Simulation summary

| Compound | Symmetry | Functional | Shear modulus [GPa] | E [GPa] |
|---|---|---|---|---|
| α-zirconium diantimonide | - | r²SCAN | 54 | 134 |
| La5N4 | I4/m | r²SCAN | 53 | 131 |
| Hf2Ni2Pd | P4/mbm | r²SCAN | 64 | 171 |
| Ruddlesden-Popper Sr3Fe2O6 | I4/mmm | r2SCAN+U | 60 | 155 |
| Cu2VO3(AsO4) | Cm | r2SCAN+U+rVV10 | 41 | 110 |
| CdGa2SnN4 | I-42m | r²SCAN | 75 | 194 |
| SrHfSb2 | R-3m | r²SCAN | 34 | 86 |
| SmSF | P4/nmm | r²SCAN | 58 | 149 |
| YFe | Cmcm | r²SCAN | 33 | 83 |
| BaZnOS | P63mc | r²SCAN | 26 | 69 |
| Ti4Cd2O | C2/m | r²SCAN | 47 | 124 |
| W24Mo7Sn | Fm-3m | PBEsol | 143 | 372 |
| SrIr | Cmcm | r²SCAN | 26 | 68 |
| CdC6H9N9·3H2O | Cc | r2SCAN+rVV10 | 8 | 21 |
| cubic SrTaO3 | - | r2SCAN+rVV10 | 89 | 234 |
| Mg3CdSe4 | Pm-3m | r2SCAN+rVV10 | 44 | 108 |